Tb₃WO₆(BO₃) (P6₃), at 600 kelvin | r2SCAN | cubic forces at classical thermal displacements percent of harmonic: 20 | four phonon percent of heat carrying phonons scattering: 9 | tunnelling percent of conductivity: 34